1. antifluorite Rb2S, +2.25% [001] uniaxial strain: r2SCAN (remark: doubtful) harmonic average of the effective mass of holes over crystal directions 2.791 m0
2. rock-salt PbTe (Fm-3m, #225), ε_biax = +1% in the (001) plane: GW (G0W0 from PBE) calculated min. direct gap 1.090 eV [observed: unstrained PbTe (rocksalt, Fm-3m): smallest direct gap = 0.32 eV (300 K)]